Calculations on Zn-doped Σ3 (111)[1-10] symmetric tilt grain boundary in bcc Mo (one impurity atom per 0.69 nm²) with PBEsol (remark: the same calculation in r2SCAN missed its lab check) yield a segregation energy at the most stable site, relative to a substitutional site in bulk Mo (negative = favorable segregation) of -0.51 eV.